Calculated properties

Within r2SCAN, Hf2Mn (Fd-3m) is found to have a ρ of 11.91 g/cc, an energy above the lowest-energy combination of other phases of 37 meV atom⁻¹, a cohesive energy of 5.38 eV per atom and a Fermi-level density of states of 0.71 per eV per atom.
Within r2SCAN, Pt8Cd (I4/mmm) is found to have a ρ of 19.77 g/cc, an energy above the lowest-energy combination of other phases of 21 meV atom⁻¹, a cohesive energy of 5.28 eV per atom and a Fermi-level density of states of 1.05 per eV per atom.
Gd2ZnTiO6 (P21/c) was studied in r2SCAN+U+rVV10, where its ρ equals 7.53 g/cc and its energy above the lowest-energy combination of other phases equals -7 meV atom⁻¹.
cobalt triantimonide (CoSb3) (Im-3) was studied in r2SCAN, where its ρ equals 7.59 g/cc, its energy above the lowest-energy combination of other phases equals -74 meV atom⁻¹ and its cohesive energy equals 3.23 eV per atom. As measured, it has a density of 7.64 g/cm³ (skutterudite).
Mn2Al5 (P63/mmc) (non-spin-polarized) was studied in r2SCAN, where its ρ equals 4.18 g/cc, its cohesive energy equals 3.55 eV per atom and its Fermi-level density of states equals 0.935 per eV per atom.
Within r2SCAN+rVV10, RhGeTe (Pbca) is found to have a ρ of 8.55 g/cc, an energy above the lowest-energy combination of other phases of -60 meV atom⁻¹ and a cohesive energy of 4.66 eV per atom.
Y5Ge2Sb2 (Cmce) was studied in r2SCAN, where its ρ equals 5.78 g/cc, its energy above the lowest-energy combination of other phases equals 8 meV atom⁻¹, its cohesive energy equals 4.87 eV per atom and its Fermi-level density of states equals 0.77 per eV per atom.
Within r2SCAN0, Ca16Zr15SnO48 (P-1) is found to have a ρ of 4.74 g/cc and an energy above the lowest-energy combination of other phases of 0 meV atom⁻¹.
Within r2SCAN, BaCu9Ga4 (I4/mcm) is found to have a ρ of 7.94 g/cc, an energy above the lowest-energy combination of other phases of -4 meV atom⁻¹, a cohesive energy of 3.65 eV per atom and a Fermi-level density of states of 0.45 per eV per atom.
Within r2SCAN+rVV10, GeSb3S6 (Cmc21) is found to have a ρ of 4.41 g/cc, an energy above the lowest-energy combination of other phases of 73 meV atom⁻¹, a cohesive energy of 3.35 eV per atom and a Fermi-level density of states of 0.04 per eV per atom.
Within r2SCAN, SrRhBi2 (Immm) is found to have a ρ of 9.17 g/cc, an energy above the lowest-energy combination of other phases of 37 meV atom⁻¹, a cohesive energy of 3.52 eV per atom and a Fermi-level density of states of 0.50 per eV per atom.
CaTlBi2 (P4/mmm) was studied in r2SCAN+rVV10, where its ρ equals 9.24 g/cc, its energy above the lowest-energy combination of other phases equals 26 meV atom⁻¹, its cohesive energy equals 2.88 eV per atom and its Fermi-level density of states equals 0.36 per eV per atom.
Within r2SCAN, YMoN2 (P-1) is found to have a ρ of 7.38 g/cc, an energy above the lowest-energy combination of other phases of 139 meV atom⁻¹ and a cohesive energy of 6.01 eV per atom.
Within r2SCAN, arsenopyrite-type RuSbTe is found to have a ρ of 8.64 g/cc, an energy above the lowest-energy combination of other phases of -37 meV atom⁻¹ and a cohesive energy of 4.08 eV per atom. Measurements on it find a density of 8.87 g/cm³ (arsenopyrite type, 298 K, X-ray density).
ferroelectric perovskite cadmium metatitanate (Pna21) was studied in r2SCAN, where its ρ equals 6.27 g/cc, its energy above the lowest-energy combination of other phases equals 26 meV atom⁻¹ and its cohesive energy equals 5.38 eV per atom. As measured, CdTiO3 (orthorhombic, Pnma) has a density of 6.5 g/cm³ (298 K).
Within r2SCAN, BaMoN2 (P4/nmm) (non-spin-polarized) is found to have a ρ of 6.60 g/cc, a cohesive energy of 4.94 eV per atom and a Fermi-level density of states of 0.958 per eV per atom.